{"formula": "the gas-phase reaction La(OtBu)3 → La(OtBu)2 + OtBu", "xc": "CCSD(T)//PBE0-D3(BJ)", "remark": "not checked against measurements", "bond dissociation energy at 298 K (as an enthalpy) [kJ/mol]": 457.1}
{"formula": "gas-phase reaction BH3(NMe3) → BH3 + NMe3", "xc": "r2SCAN-D4//PBE0-D3(BJ)", "remark": "this method missed its lab check", "bond dissociation energy at 298 K (as an enthalpy) [kJ/mol]": 159.2}
{"formula": "gas-phase reaction LaCl3(py) → LaCl3 + pyridine", "case": "py: pyridine", "xc": "CCSD(T)//PBE0-D3(BJ)", "remark": "not checked against measurements", "bond dissociation energy at 298 K (as an enthalpy) [kJ/mol]": 136.2}
{"formula": "gas-phase reaction MgCp2(NH3) → MgCp2 + NH3", "xc": "CCSD(T)//PBE0-D3(BJ)", "remark": "not checked against measurements", "bond dissociation energy at 298 K (as an enthalpy) [kJ/mol]": 33.6}
{"formula": "gas-phase reaction Ir(allyl)(CO)3 → Ir(allyl)(CO)2 + CO", "xc": "PBE0-D3(BJ)", "remark": "not checked against measurements", "bond dissociation energy at 298 K (as an enthalpy) [kJ/mol]": 86.1, "reaction entropy at 298 K and 1 bar [J/(mol K)]": 152}
{"formula": "gas-phase reaction BMe2(OSiMe3) → BMe2 + OSiMe3", "xc": "ωB97M(2)//PBE0-D3(BJ)", "remark": "not checked against measurements", "bond dissociation energy at 298 K (as an enthalpy) [kJ/mol]": 628.9}
{"formula": "gas-phase reaction InBr3(CO) → InBr3 + CO", "xc": "ωB97M-V//PBE0-D3(BJ)", "remark": "this method missed its lab check", "bond dissociation energy at 298 K (as an enthalpy) [kJ/mol]": 26.7, "free energy change ΔG for the reaction at 298 K, 1 bar [kJ/mol]": -10, "free energy change ΔG for the reaction at 500 K, 1 bar [kJ/mol]": -37, "free energy change ΔG for the reaction at 700 K, 1 bar [kJ/mol]": -63}
{"formula": "gas-phase reaction Ir(C5Me5)(cod) → Ir(cod) + C5Me5", "case": "cod: 1,5-cyclooctadiene", "xc": "ωB97M(2)//PBE0-D3(BJ)", "remark": "not checked against measurements; far from the other functionals", "bond dissociation energy at 298 K (as an enthalpy) [kJ/mol]": 524.8}
{"formula": "gas-phase reaction GeHF3 → GeF3 + H", "xc": "r2SCAN-D4//PBE0-D3(BJ)", "bond dissociation energy at 298 K (as an enthalpy) [kJ/mol]": 343.3}
{"formula": "gas-phase reaction TaO(OEt)3 → TaO(OEt)2 + OEt", "xc": "ωB97M-V//PBE0-D3(BJ)", "remark": "not checked against measurements", "bond dissociation energy at 298 K (as an enthalpy) [kJ/mol]": 471.1, "free energy change ΔG for the reaction at 298 K, 1 bar [kJ/mol]": 414, "free energy change ΔG for the reaction at 500 K, 1 bar [kJ/mol]": 374, "free energy change ΔG for the reaction at 700 K, 1 bar [kJ/mol]": 333}
{"formula": "gas-phase reaction RuO3 → RuO2 + O", "xc": "ωB97M(2)//PBE0-D3(BJ)", "remark": "not checked against measurements", "bond dissociation energy at 298 K (as an enthalpy) [kJ/mol]": 447.0}
{"formula": "the gas-phase reaction SiEtF3 → SiEtF2 + F", "xc": "CCSD(T)//PBE0-D3(BJ)", "bond dissociation energy at 298 K (as an enthalpy) [kJ/mol]": 687.4}
{"formula": "gas-phase reaction VMeCl3 → VCl3 + Me", "xc": "ωB97M-V//PBE0-D3(BJ)", "remark": "unsure, as CCSD(T) disagrees", "bond dissociation energy at 298 K (as an enthalpy) [kJ/mol]": 162.9, "free energy change ΔG for the reaction at 298 K, 1 bar [kJ/mol]": 118, "free energy change ΔG for the reaction at 500 K, 1 bar [kJ/mol]": 87, "free energy change ΔG for the reaction at 700 K, 1 bar [kJ/mol]": 57}
{"formula": "gas-phase reaction GaMe2(CF3) → GaMe(CF3) + Me", "xc": "PBE0-D3(BJ)", "remark": "not checked against measurements", "bond dissociation energy at 298 K (as an enthalpy) [kJ/mol]": 311.9, "reaction entropy at 298 K and 1 bar [J/(mol K)]": 141}
{"formula": "gas-phase reaction TaMeF4 → TaF4 + Me", "xc": "r2SCAN-D4//PBE0-D3(BJ)", "bond dissociation energy at 298 K (as an enthalpy) [kJ/mol]": 278.2}
{"formula": "gas-phase reaction Ti(NMe2)(OMe)3 → Ti(OMe)3 + NMe2", "xc": "ωB97M-V//PBE0-D3(BJ)", "remark": "not checked against measurements; unsure, as CCSD(T) disagrees", "bond dissociation energy at 298 K (as an enthalpy) [kJ/mol]": 276.3, "free energy change ΔG for the reaction at 298 K, 1 bar [kJ/mol]": 212, "free energy change ΔG for the reaction at 500 K, 1 bar [kJ/mol]": 167, "free energy change ΔG for the reaction at 700 K, 1 bar [kJ/mol]": 123}
{"formula": "gas-phase reaction YF3 → YF2 + F", "xc": "ωB97M(2)//PBE0-D3(BJ)", "remark": "not checked against measurements", "bond dissociation energy at 298 K (as an enthalpy) [kJ/mol]": 637.1}
{"formula": "gas-phase reaction SiF3(acac) → SiF3 + acac", "case": "acac: acetylacetonato", "xc": "PBE0-D3(BJ)", "remark": "not checked against measurements", "bond dissociation energy at 298 K (as an enthalpy) [kJ/mol]": 448.8, "reaction entropy at 298 K and 1 bar [J/(mol K)]": 211}
{"formula": "gas-phase reaction BiH2(iBu) → BiH2 + iBu", "xc": "ωB97M-V//PBE0-D3(BJ)", "remark": "not checked against measurements", "bond dissociation energy at 298 K (as an enthalpy) [kJ/mol]": 192.3, "free energy change ΔG for the reaction at 298 K, 1 bar [kJ/mol]": 141, "free energy change ΔG for the reaction at 500 K, 1 bar [kJ/mol]": 105, "free energy change ΔG for the reaction at 700 K, 1 bar [kJ/mol]": 69}
{"formula": "the gas-phase reaction TiF(NMe2)3 → Ti(NMe2)3 + F", "xc": "r2SCAN-D4//PBE0-D3(BJ)", "bond dissociation energy at 298 K (as an enthalpy) [kJ/mol]": 631.8}
{"formula": "gas-phase reaction RhCp(CO)(thf) → RhCp(thf) + CO", "case": "thf: tetrahydrofuran", "xc": "ωB97M(2)//PBE0-D3(BJ)", "remark": "not checked against measurements", "bond dissociation energy at 298 K (as an enthalpy) [kJ/mol]": 227.2}
{"formula": "gas-phase reaction NbCl5(C2H4) → NbCl5 + C2H4", "xc": "CCSD(T)//PBE0-D3(BJ)", "remark": "not checked against measurements", "bond dissociation energy at 298 K (as an enthalpy) [kJ/mol]": 23.8}
{"formula": "gas-phase reaction Hf(GeH3)Cl3 → HfCl3 + GeH3", "xc": "ωB97M(2)//PBE0-D3(BJ)", "remark": "not checked against measurements", "bond dissociation energy at 298 K (as an enthalpy) [kJ/mol]": 255.2}
{"formula": "the gas-phase reaction P(NiPr2)3 → P(NiPr2)2 + NiPr2", "xc": "r2SCAN-D4//PBE0-D3(BJ)", "remark": "not checked against measurements", "bond dissociation energy at 298 K (as an enthalpy) [kJ/mol]": 203.3}
{"formula": "gas-phase reaction RuBr2 → RuBr + Br", "xc": "ωB97M(2)//PBE0-D3(BJ)", "remark": "not checked against measurements; spin-orbit coupling is treated only roughly", "bond dissociation energy at 298 K (as an enthalpy) [kJ/mol]": 337.9}
{"formula": "gas-phase reaction LaCl2(NHMe) → LaCl2 + NHMe", "xc": "PBE0-D3(BJ)", "remark": "not checked against measurements", "bond dissociation energy at 298 K (as an enthalpy) [kJ/mol]": 375.1, "reaction entropy at 298 K and 1 bar [J/(mol K)]": 157}
{"formula": "gas-phase reaction Mg(acac)2(SMe2) → Mg(acac)2 + Me2S", "case": "acac: acetylacetonato", "xc": "ωB97M-V//PBE0-D3(BJ)", "remark": "not checked against measurements", "bond dissociation energy at 298 K (as an enthalpy) [kJ/mol]": 35.6, "free energy change ΔG for the reaction at 298 K, 1 bar [kJ/mol]": -8, "free energy change ΔG for the reaction at 500 K, 1 bar [kJ/mol]": -40, "free energy change ΔG for the reaction at 700 K, 1 bar [kJ/mol]": -72}
{"formula": "gas-phase reaction TaCl4I → TaCl4 + I", "xc": "CCSD(T)//PBE0-D3(BJ)", "bond dissociation energy at 298 K (as an enthalpy) [kJ/mol]": 207.4}
{"formula": "gas-phase reaction SeFCl → SeCl + F", "xc": "r2SCAN-D4//PBE0-D3(BJ)", "bond dissociation energy at 298 K (as an enthalpy) [kJ/mol]": 328.6}
{"formula": "gas-phase reaction MnBr3 → MnBr2 + Br", "xc": "ωB97M(2)//PBE0-D3(BJ)", "bond dissociation energy at 298 K (as an enthalpy) [kJ/mol]": 116.1}
{"formula": "the gas-phase reaction ZrF(OH)3 → ZrF(OH)2 + OH", "xc": "r2SCAN-D4//PBE0-D3(BJ)", "remark": "not checked against measurements", "bond dissociation energy at 298 K (as an enthalpy) [kJ/mol]": 513.7}
{"formula": "gas-phase reaction AlMe2Cl → AlMeCl + Me", "xc": "r2SCAN-D4//PBE0-D3(BJ)", "remark": "not checked against measurements", "bond dissociation energy at 298 K (as an enthalpy) [kJ/mol]": 320.3}